## SrNi2Al9 in P6/mmm, neutral Al vacancy (10-fold site), 24-atom cell
AM05 results
electronic DOS in a window of about ±0.4 eV centered on the Fermi energy: 0.292 states/eV per atom

## TiPt3Se8 in P-3m1, neutral Se vacancy (site 2 of 4), 36-atom cell
rVV10 results
remark: doubtful: the average over energy may be far from the value at the Fermi level itself, and can even change the other way
electronic DOS in a window of about ±0.4 eV centered on the Fermi energy: 0.388 states/eV per atom

## ordered Hf<sub>0.375</sub>Zr<sub>0.5</sub>Ti<sub>0.125</sub>N in R-3m, substitutional carbon impurity at the nitrogen site (next to 3 Hf and 3 Zr), substitution level 1/16
GGA-PBEsol results
electronic DOS in a window of about ±0.4 eV centered on the Fermi energy: 0.326 states/eV per atom

## AlIrBa<sub>2</sub> in R3m
BLYP results
electronic DOS in a window of about ±0.4 eV centered on the Fermi energy: 0.835 states/eV per atom

## Bi<sub>5</sub>HfLa<sub>3</sub> in P6<sub>3</sub>/mcm
HISS results
electronic DOS in a window of about ±0.4 eV centered on the Fermi energy: 0.265 states/eV per atom

## SnNb<sub>14</sub>Ta in P4/mmm, neutral niobium monovacancy (site 1 of 5), simulation box of 32 atoms
HSEsol results
electronic DOS in a window of about ±0.4 eV centered on the Fermi energy: 0.905 states/eV per atom

## Sc4Ti4SiGe3 in I4mm
MS-PBEl results
electronic DOS in a window of about ±0.4 eV centered on the Fermi energy: 0.811 states/eV per atom

## BiAg<sub>4</sub>Ba<sub>2</sub>As<sub>3</sub> in P-4m2, neutral arsenic monovacancy (4-fold site), simulation box of 30 atoms
r²SCAN results
electronic DOS in a window of about ±0.4 eV centered on the Fermi energy: 0.270 states/eV per atom